Computed values

r2SCAN run on ScFeCoSi₂ (space group I-4m2, tetragonal) finished: number of electrons in occupied 3p states per Si atom = 3.1, silicon 3p band centre (filled states only, Fermi level at zero) = -3.72 eV
r2SCAN+U run on BaLa5Cr5TiO18 (space group P3) finished: number of electrons in occupied 3d states per Cr atom = 4.1, mean energy of the filled chromium 3d states measured from the valence band edge = -2.35 eV, number of electrons in occupied 3d states per Ti atom = 1.9, mean energy of the filled titanium 3d states measured from the valence band edge = -4.14 eV, number of electrons in occupied 2p states per O atom = 4.9, mean energy of the filled oxygen 2p states measured from the valence band edge = -3.16 eV
r2SCAN+rVV10 run on Cs₆H₅Br (space group C2/m, monoclinic) finished: number of electrons in occupied 5p states per Cs atom = 6.0, mean energy of the filled cesium 5p states measured from the valence band edge = -8.29 eV, number of electrons in occupied 1s states per H atom = 1.6, mean energy of the filled hydrogen 1s states measured from the valence band edge = -0.43 eV, number of electrons in occupied 4p states per Br atom = 5.8, mean energy of the filled bromine 4p states measured from the valence band edge = -2.50 eV
r2SCAN run on Fr₂KLaF₆ (space group Fm-3m, cubic) finished: number of electrons in occupied 2p states per F atom = 5.7, mean energy of the filled fluorine 2p states measured from the valence band edge = -0.65 eV